Calculated properties

crystal	space group	case	experimental value	theory	remark	VBM depth below vacuum [eV]
trigonal CdGeN₂	P3m1	(112̄0) face, t_film = 4.9 Å	-	DFT (PBEsol)	-	5.34
MgZnSe2	R3m	(11-20) surface, 8.1 Å film	-	DFT (PBEsol)	-	5.92
WMoS2Se2	Pm	sheet, 2 layers	-	DFT-LDA	doubtful	6.01
3C-AlN	-	(1 1 0) face, t_film = 6.2 Å	AlN (P63mc): ionisation energy 9.5 eV (air-exposed epitaxial film, unchanged after sputter and anneal, synchrotron ARUPS)	PBE+D3	-	5.80
orthorhombic HfO₂	Pca2₁	(1 0 0) face, t_film = 7.8 Å	-	DFT-LDA	-	7.41
triclinic BeAgGaS₃	P1̄	(1 0 0) face, t_film = 14.6 Å	-	DFT (PBE)	-	6.21
BiSbTe₃	-	V_{Te} (q = 0) center (next to 2 Bi and 1 Sb) in a sheet, calculated in a cell of 20 atoms	-	DFT-LDA	doubtful	4.95
orthorhombic BaCO₃	Pnma	(0 0 1) face, t_film = 4.4 Å	-	DFT-LDA	-	4.80